We ran LAK on r2SCAN geometries on an O atom (bonded to 3 In and 1 Zn; 3.03 Å from the defect) at interstitial H (charge -1; as H on metal; nearest metals Zn at 1.7 Å, In at 1.8 Å, Ga at 2.5 Å, Zn at 3.3 Å and Zn at 3.3 Å) in amorphous InGaZnO4 (cooled at 270 K/ps) (remark: such values missed their lab check; a learned potential made the glass; usually not the lowest form at this charge) and found that its ¹⁷O quadrupole coupling C_Q (eQV_zz/h) is 0.91 MHz.